Relaxed structures from a DFT study of the etch step (*Si)2(*SiH)SiH + Br(g) → (*Si)2(*SiH)Si• + HBr(g) (Br• taking H) on Si(100)-(2×1), with one H on each dimer atom

They can include metastable forms, forms that only their symmetry keeps from distorting, and reference structures, such as a clean host or a free molecule. Many lattices were held, and may come from another functional. Learned potentials proposed many of the starting structures, and made any amorphous part.

A slab (1 Br, 24 H and 56 Si atoms, net moment 1 μB), relaxed in r2SCAN+rVV10 with the first 32 atoms held:
81
Lattice="10.8715 0 0 0 10.8715 0 0 0 25" pbc="T T F"
H 0.806 0.806 6.005
H 6.239 0.804 6
H 1.912 1.912 6.005
H 7.35 1.914 6
H 3.524 3.524 6.005
H 8.957 3.522 6
H 4.63 4.63 6.005
H 10.068 4.632 6
H 0.804 6.239 6
H 6.242 6.242 6.005
H 7.348 7.348 6.005
H 1.914 7.35 6
H 3.522 8.957 6
H 8.959 8.959 6.005
H 4.632 10.068 6
H 10.066 10.066 6.005
Si 0 0 6.928
Si 5.436 0 6.928
Si 2.718 2.718 6.928
Si 8.154 2.718 6.928
Si 0 5.436 6.928
Si 5.436 5.436 6.928
Si 2.718 8.154 6.928
Si 8.154 8.154 6.928
Si 4.077 1.359 8.287
Si 9.513 1.359 8.287
Si 1.359 4.077 8.287
Si 6.795 4.077 8.287
Si 4.077 6.795 8.287
Si 9.513 6.795 8.287
Si 1.359 9.513 8.287
Si 6.795 9.513 8.287
Si 8.131 0.023 9.643
Si 5.46 2.694 9.643
Si 10.85 2.741 9.642
Si 8.177 5.412 9.64
Si 2.694 5.459 9.642
Si 0.022 8.131 9.641
Si 5.412 8.176 9.642
Si 2.742 10.849 9.641
Si 1.357 1.356 10.916
Si 4.076 4.076 10.915
Si 6.799 6.797 10.914
Si 9.512 9.512 10.916
Si 6.796 1.359 11.084
Si 9.511 4.075 11.079
Si 1.358 6.796 11.081
Si 4.076 9.513 11.079
Si 2.724 2.713 12.23
Si 5.443 5.428 12.226
Si 8.155 8.153 12.232
Si 0.002 10.866 12.231
Si 8.16 2.715 12.482
Si 10.863 5.442 12.477
Si 2.71 8.161 12.479
Si 5.437 10.866 12.48
Si 9.592 1.278 13.721
Si 4 1.423 13.723
Si 1.411 3.992 13.709
Si 6.729 4.154 13.722
Si 4.163 6.74 13.704
Si 9.434 6.875 13.728
Si 6.871 9.434 13.722
Si 1.278 9.588 13.732
Si 3.256 4.899 14.824
Si 2.211 0.504 14.948
Si 0.506 2.204 14.947
Si 4.947 3.206 14.932
Si 7.647 5.943 14.947
Si 5.946 7.646 14.947
Si 8.659 10.364 14.939
Si 10.361 8.662 14.952
H 2.59 0.13 16.341
H 0.129 2.597 16.335
H 5.293 2.863 16.341
H 8.022 5.562 16.339
H 5.551 8.021 16.335
H 10.728 8.292 16.346
H 8.277 10.748 16.329
H 2.675 5.572 16.493
Br 2.101 6.304 17.741

A slab (1 Br, 24 H and 56 Si atoms, net moment 1 μB), relaxed in r2SCAN+rVV10 with the first 32 atoms held:
81
Lattice="10.8715 0 0 0 10.8715 0 0 0 25" pbc="T T F"
H 0.806 0.806 6.005
H 6.239 0.804 6
H 1.912 1.912 6.005
H 7.35 1.914 6
H 3.524 3.524 6.005
H 8.957 3.522 6
H 4.63 4.63 6.005
H 10.068 4.632 6
H 0.804 6.239 6
H 6.242 6.242 6.005
H 7.348 7.348 6.005
H 1.914 7.35 6
H 3.522 8.957 6
H 8.959 8.959 6.005
H 4.632 10.068 6
H 10.066 10.066 6.005
Si 0 0 6.928
Si 5.436 0 6.928
Si 2.718 2.718 6.928
Si 8.154 2.718 6.928
Si 0 5.436 6.928
Si 5.436 5.436 6.928
Si 2.718 8.154 6.928
Si 8.154 8.154 6.928
Si 4.077 1.359 8.287
Si 9.513 1.359 8.287
Si 1.359 4.077 8.287
Si 6.795 4.077 8.287
Si 4.077 6.795 8.287
Si 9.513 6.795 8.287
Si 1.359 9.513 8.287
Si 6.795 9.513 8.287
Si 8.131 0.023 9.643
Si 5.459 2.694 9.643
Si 10.85 2.741 9.642
Si 8.177 5.412 9.64
Si 2.694 5.459 9.642
Si 0.022 8.131 9.642
Si 5.412 8.176 9.642
Si 2.742 10.849 9.64
Si 1.358 1.356 10.916
Si 4.075 4.077 10.915
Si 6.8 6.797 10.913
Si 9.512 9.512 10.916
Si 6.795 1.359 11.084
Si 9.512 4.076 11.079
Si 1.358 6.796 11.081
Si 4.075 9.512 11.079
Si 2.724 2.713 12.232
Si 5.443 5.429 12.225
Si 8.155 8.153 12.232
Si 0.002 10.867 12.231
Si 8.159 2.716 12.481
Si 10.863 5.443 12.479
Si 2.71 8.161 12.48
Si 5.436 10.866 12.48
Si 9.592 1.279 13.719
Si 4 1.424 13.723
Si 1.412 3.993 13.711
Si 6.729 4.155 13.72
Si 4.163 6.738 13.704
Si 9.435 6.876 13.73
Si 6.87 9.433 13.722
Si 1.277 9.589 13.732
Si 3.256 4.899 14.829
Si 2.21 0.504 14.949
Si 0.505 2.204 14.946
Si 4.948 3.207 14.932
Si 7.647 5.943 14.946
Si 5.945 7.646 14.947
Si 8.657 10.366 14.937
Si 10.359 8.665 14.953
H 2.59 0.131 16.342
H 0.128 2.595 16.335
H 5.297 2.862 16.34
H 8.02 5.56 16.338
H 5.551 8.02 16.335
H 10.722 8.299 16.349
H 8.276 10.751 16.327
H 2.709 5.608 16.504
Br 2.159 6.41 17.717

A slab (1 Br, 24 H and 56 Si atoms, net moment 1 μB), relaxed in r2SCAN+rVV10 with the first 32 atoms held:
81
Lattice="10.8715 0 0 0 10.8715 0 0 0 25" pbc="T T F"
H 0.806 0.806 6.005
H 6.239 0.804 6
H 1.912 1.912 6.005
H 7.35 1.914 6
H 3.524 3.524 6.005
H 8.957 3.522 6
H 4.63 4.63 6.005
H 10.068 4.632 6
H 0.804 6.239 6
H 6.242 6.242 6.005
H 7.348 7.348 6.005
H 1.914 7.35 6
H 3.522 8.957 6
H 8.959 8.959 6.005
H 4.632 10.068 6
H 10.066 10.066 6.005
Si 0 0 6.928
Si 5.436 0 6.928
Si 2.718 2.718 6.928
Si 8.154 2.718 6.928
Si 0 5.436 6.928
Si 5.436 5.436 6.928
Si 2.718 8.154 6.928
Si 8.154 8.154 6.928
Si 4.077 1.359 8.287
Si 9.513 1.359 8.287
Si 1.359 4.077 8.287
Si 6.795 4.077 8.287
Si 4.077 6.795 8.287
Si 9.513 6.795 8.287
Si 1.359 9.513 8.287
Si 6.795 9.513 8.287
Si 8.131 0.023 9.643
Si 5.459 2.694 9.643
Si 10.85 2.741 9.643
Si 8.178 5.412 9.64
Si 2.694 5.459 9.642
Si 0.022 8.131 9.642
Si 5.412 8.176 9.642
Si 2.742 10.85 9.641
Si 1.358 1.356 10.917
Si 4.076 4.076 10.915
Si 6.801 6.798 10.912
Si 9.513 9.512 10.916
Si 6.795 1.358 11.083
Si 9.512 4.076 11.079
Si 1.358 6.796 11.081
Si 4.075 9.513 11.079
Si 2.724 2.714 12.234
Si 5.445 5.429 12.222
Si 8.155 8.154 12.231
Si 0.003 10.866 12.232
Si 8.159 2.716 12.481
Si 10.863 5.442 12.479
Si 2.711 8.161 12.48
Si 5.436 10.866 12.48
Si 9.591 1.278 13.72
Si 4 1.423 13.724
Si 1.411 3.994 13.716
Si 6.729 4.154 13.719
Si 4.165 6.737 13.7
Si 9.434 6.875 13.728
Si 6.87 9.433 13.721
Si 1.278 9.587 13.733
Si 3.258 4.901 14.828
Si 2.211 0.501 14.949
Si 0.505 2.201 14.946
Si 4.948 3.207 14.932
Si 7.645 5.943 14.944
Si 5.944 7.646 14.946
Si 8.656 10.365 14.937
Si 10.358 8.663 14.952
H 2.59 0.128 16.342
H 0.127 2.59 16.336
H 5.298 2.862 16.339
H 8.02 5.561 16.337
H 5.553 8.022 16.334
H 10.718 8.294 16.348
H 8.275 10.749 16.328
H 2.785 5.804 16.506
Br 2.435 6.787 17.629

A slab (1 Br, 24 H and 56 Si atoms, net moment 1 μB), relaxed in r2SCAN+rVV10 with the first 32 atoms held:
81
Lattice="10.8715 0 0 0 10.8715 0 0 0 25" pbc="T T F"
H 0.806 0.806 6.005
H 6.239 0.804 6
H 1.912 1.912 6.005
H 7.35 1.914 6
H 3.524 3.524 6.005
H 8.957 3.522 6
H 4.63 4.63 6.005
H 10.068 4.632 6
H 0.804 6.239 6
H 6.242 6.242 6.005
H 7.348 7.348 6.005
H 1.914 7.35 6
H 3.522 8.957 6
H 8.959 8.959 6.005
H 4.632 10.068 6
H 10.066 10.066 6.005
Si 0 0 6.928
Si 5.436 0 6.928
Si 2.718 2.718 6.928
Si 8.154 2.718 6.928
Si 0 5.436 6.928
Si 5.436 5.436 6.928
Si 2.718 8.154 6.928
Si 8.154 8.154 6.928
Si 4.077 1.359 8.287
Si 9.513 1.359 8.287
Si 1.359 4.077 8.287
Si 6.795 4.077 8.287
Si 4.077 6.795 8.287
Si 9.513 6.795 8.287
Si 1.359 9.513 8.287
Si 6.795 9.513 8.287
Si 8.131 0.023 9.643
Si 5.459 2.694 9.643
Si 10.85 2.741 9.642
Si 8.177 5.412 9.64
Si 2.694 5.459 9.642
Si 0.022 8.131 9.642
Si 5.412 8.176 9.642
Si 2.742 10.849 9.64
Si 1.357 1.355 10.916
Si 4.075 4.077 10.916
Si 6.8 6.797 10.913
Si 9.512 9.511 10.917
Si 6.795 1.359 11.084
Si 9.512 4.076 11.079
Si 1.358 6.796 11.081
Si 4.075 9.513 11.079
Si 2.723 2.713 12.231
Si 5.444 5.429 12.224
Si 8.154 8.153 12.233
Si 0.002 10.866 12.232
Si 8.159 2.717 12.482
Si 10.862 5.443 12.479
Si 2.71 8.161 12.48
Si 5.436 10.866 12.48
Si 9.591 1.279 13.719
Si 4 1.424 13.723
Si 1.41 3.993 13.711
Si 6.729 4.154 13.721
Si 4.163 6.738 13.702
Si 9.434 6.876 13.731
Si 6.869 9.433 13.722
Si 1.277 9.588 13.733
Si 3.255 4.899 14.824
Si 2.211 0.503 14.949
Si 0.505 2.203 14.946
Si 4.947 3.207 14.932
Si 7.645 5.943 14.947
Si 5.943 7.646 14.947
Si 8.656 10.367 14.938
Si 10.358 8.665 14.953
H 2.59 0.131 16.342
H 0.128 2.594 16.335
H 5.294 2.863 16.34
H 8.021 5.562 16.34
H 5.549 8.02 16.335
H 8.275 10.752 16.328
H 10.718 8.299 16.35
H 2.715 5.666 16.486
Br 2.22 6.536 17.67

A slab (1 Br, 24 H and 56 Si atoms, net moment 1 μB), relaxed in r2SCAN+rVV10 with the first 32 atoms held:
81
Lattice="10.8715 0 0 0 10.8715 0 0 0 25" pbc="T T F"
H 0.806 0.806 6.005
H 6.239 0.804 6
H 1.912 1.912 6.005
H 7.35 1.914 6
H 3.524 3.524 6.005
H 8.957 3.522 6
H 4.63 4.63 6.005
H 10.068 4.632 6
H 0.804 6.239 6
H 6.242 6.242 6.005
H 7.348 7.348 6.005
H 1.914 7.35 6
H 3.522 8.957 6
H 8.959 8.959 6.005
H 4.632 10.068 6
H 10.066 10.066 6.005
Si 0 0 6.928
Si 5.436 0 6.928
Si 2.718 2.718 6.928
Si 8.154 2.718 6.928
Si 0 5.436 6.928
Si 5.436 5.436 6.928
Si 2.718 8.154 6.928
Si 8.154 8.154 6.928
Si 4.077 1.359 8.287
Si 9.513 1.359 8.287
Si 1.359 4.077 8.287
Si 6.795 4.077 8.287
Si 4.077 6.795 8.287
Si 9.513 6.795 8.287
Si 1.359 9.513 8.287
Si 6.795 9.513 8.287
Si 8.133 0.023 9.636
Si 5.455 2.691 9.647
Si 10.849 2.746 9.639
Si 8.19 5.41 9.644
Si 2.69 5.458 9.639
Si 0.026 8.117 9.644
Si 5.412 8.175 9.636
Si 2.745 10.852 9.647
Si 1.347 1.37 10.926
Si 4.066 4.089 10.927
Si 6.803 6.797 10.901
Si 9.51 9.505 10.9
Si 6.805 1.363 11.078
Si 9.538 4.081 11.092
Si 1.354 6.769 11.092
Si 4.073 9.502 11.078
Si 2.747 2.688 12.232
Si 5.458 5.433 12.214
Si 8.149 8.158 12.219
Si 0.003 10.849 12.214
Si 8.179 2.721 12.47
Si 0.008 5.428 12.536
Si 2.714 8.127 12.47
Si 5.442 10.865 12.456
Si 9.605 1.27 13.692
Si 4.019 1.416 13.716
Si 6.75 4.156 13.701
Si 4.165 6.702 13.692
Si 9.417 6.89 13.73
Si 6.866 9.442 13.706
Si 1.279 9.556 13.7
Si 1.189 4.246 14.302
Si 2.252 0.439 14.91
Si 4.994 3.184 14.911
Si 7.622 5.965 14.938
Si 5.923 7.658 14.914
Si 10.343 8.684 14.938
Si 8.65 10.383 14.914
Si 0.524 2.081 14.988
Si 3.353 4.913 14.989
Br 0.145 5.279 16.15
H 2.64 0.051 16.298
H 5.383 2.796 16.298
H 7.938 5.598 16.344
H 5.527 8.036 16.302
H 10.71 8.367 16.344
H 8.272 10.78 16.302
H 0.095 2.206 16.41
H 3.226 5.342 16.41

A slab (1 Br, 24 H and 56 Si atoms, net moment 1 μB), relaxed in r2SCAN+rVV10 with the first 32 atoms held:
81
Lattice="10.8715 0 0 0 10.8715 0 0 0 25" pbc="T T F"
H 0.806 0.806 6.005
H 6.239 0.804 6
H 1.912 1.912 6.005
H 7.35 1.914 6
H 3.524 3.524 6.005
H 8.957 3.522 6
H 4.63 4.63 6.005
H 10.068 4.632 6
H 0.804 6.239 6
H 6.242 6.242 6.005
H 7.348 7.348 6.005
H 1.914 7.35 6
H 3.522 8.957 6
H 8.959 8.959 6.005
H 4.632 10.068 6
H 10.066 10.066 6.005
Si 0 0 6.928
Si 5.436 0 6.928
Si 2.718 2.718 6.928
Si 8.154 2.718 6.928
Si 0 5.436 6.928
Si 5.436 5.436 6.928
Si 2.718 8.154 6.928
Si 8.154 8.154 6.928
Si 4.077 1.359 8.287
Si 9.513 1.359 8.287
Si 1.359 4.077 8.287
Si 6.795 4.077 8.287
Si 4.077 6.795 8.287
Si 9.513 6.795 8.287
Si 1.359 9.513 8.287
Si 6.795 9.513 8.287
Si 8.122 0.022 9.638
Si 5.458 2.691 9.642
Si 10.867 2.734 9.64
Si 8.174 5.414 9.64
Si 2.693 5.453 9.639
Si 0.023 8.127 9.64
Si 5.407 8.191 9.647
Si 2.742 10.854 9.649
Si 1.375 1.366 10.94
Si 4.062 4.059 10.913
Si 6.788 6.798 10.91
Si 9.501 9.507 10.901
Si 6.789 1.354 11.084
Si 9.529 4.078 11.057
Si 1.362 6.788 11.077
Si 4.081 9.537 11.103
Si 5.41 5.428 12.208
Si 8.145 8.153 12.228
Si 10.859 10.864 12.207
Si 2.731 2.725 12.284
Si 8.189 2.698 12.443
Si 5.438 0.029 12.536
Si 10.865 5.432 12.478
Si 2.722 8.148 12.469
Si 6.811 4.207 13.588
Si 9.593 1.268 13.714
Si 1.408 4.001 13.745
Si 4.156 6.712 13.712
Si 9.435 6.873 13.713
Si 6.872 9.429 13.734
Si 1.262 9.569 13.677
Si 3.993 1.459 13.824
Si 2.168 0.449 14.93
Si 7.65 5.931 14.925
Si 5.946 7.628 14.939
Si 10.369 8.655 14.93
Si 8.667 10.355 14.942
Si 0.494 2.185 14.954
Si 3.126 5.029 14.986
Si 4.491 3.128 15.474
H 5.897 3.317 15.914
H 0.09 2.547 16.342
H 8.022 5.505 16.305
H 2.644 5.56 16.293
H 5.563 7.989 16.335
H 10.766 8.278 16.317
H 8.297 10.74 16.335
H 2.494 10.841 16.298
Br 3.546 2.513 17.46

A slab (1 Br, 24 H and 56 Si atoms, net moment 1 μB), relaxed in r2SCAN+rVV10 with the first 32 atoms held:
81
Lattice="10.8715 0 0 0 10.8715 0 0 0 25" pbc="T T F"
H 0.806 0.806 6.005
H 6.239 0.804 6
H 1.912 1.912 6.005
H 7.35 1.914 6
H 3.524 3.524 6.005
H 8.957 3.522 6
H 4.63 4.63 6.005
H 10.068 4.632 6
H 0.804 6.239 6
H 6.242 6.242 6.005
H 7.348 7.348 6.005
H 1.914 7.35 6
H 3.522 8.957 6
H 8.959 8.959 6.005
H 4.632 10.068 6
H 10.066 10.066 6.005
Si 0 0 6.928
Si 5.436 0 6.928
Si 2.718 2.718 6.928
Si 8.154 2.718 6.928
Si 0 5.436 6.928
Si 5.436 5.436 6.928
Si 2.718 8.154 6.928
Si 8.154 8.154 6.928
Si 4.077 1.359 8.287
Si 9.513 1.359 8.287
Si 1.359 4.077 8.287
Si 6.795 4.077 8.287
Si 4.077 6.795 8.287
Si 9.513 6.795 8.287
Si 1.359 9.513 8.287
Si 6.795 9.513 8.287
Si 8.131 0.023 9.643
Si 5.459 2.695 9.643
Si 10.85 2.741 9.642
Si 8.177 5.412 9.641
Si 2.694 5.459 9.642
Si 0.022 8.131 9.642
Si 5.413 8.175 9.642
Si 2.742 10.848 9.64
Si 1.358 1.355 10.913
Si 4.076 4.077 10.916
Si 6.799 6.797 10.915
Si 9.512 9.511 10.916
Si 6.796 1.359 11.084
Si 9.512 4.076 11.079
Si 1.359 6.796 11.081
Si 4.077 9.513 11.079
Si 2.724 2.711 12.229
Si 5.441 5.43 12.229
Si 8.157 8.152 12.233
Si 0.001 10.869 12.229
Si 8.16 2.717 12.482
Si 10.864 5.443 12.478
Si 2.711 8.162 12.48
Si 5.437 10.866 12.48
Si 9.594 1.281 13.72
Si 4 1.424 13.722
Si 1.413 3.991 13.706
Si 6.729 4.154 13.722
Si 4.161 6.741 13.709
Si 9.437 6.875 13.732
Si 6.872 9.434 13.721
Si 1.277 9.591 13.729
Si 3.254 4.899 14.825
Si 2.209 0.506 14.947
Si 0.506 2.208 14.948
Si 4.946 3.208 14.931
Si 7.649 5.942 14.948
Si 5.948 7.647 14.947
Si 8.66 10.367 14.938
Si 10.362 8.666 14.952
H 2.589 0.13 16.339
H 0.13 2.6 16.336
H 5.29 2.864 16.34
H 8.022 5.562 16.341
H 5.556 8.022 16.336
H 10.73 8.302 16.348
H 8.277 10.751 16.328
H 2.565 5.463 16.487
Br 1.796 6.026 17.72
